Calculated properties

Formula & Symmetry & Case & Method & Remark & Smallest-magnitude principal value of the ¹⁷O hyperfine tensor [MHz] & ¹⁷O A-tensor eigenvalue of intermediate magnitude [MHz] & ¹⁷O HFC principal value A_ii (greatest in magnitude) [MHz] & A_iso^core(¹⁷O) [MHz] \\
\hline
α-quartz silicon(IV) oxide & #154 & Mg-H pair (Mg_Si–H_i), charge 0, spin 1/2, about C1 symmetry, nucleus: O with 2 Si at 1.61 to 1.62 Å, 5.06 Å from the atom with the most spin & DFT-HSE06 & - & 0.04 & -0.04 & -18.0 & 4.81 \\
monoclinic hafnium dioxide & #14 & P substituting for Hf (P_Hf), charge 0, spin 1/2, about C1 symmetry, nucleus: O with 1 P at 1.57 Å and 2 Hf at 2.22 to 2.26 Å, 1.57 Å from the atom with the most spin & DFT-HSE06 & this charge is never the stable one & -20.3 & -21.2 & -71.0 & 13.1 \\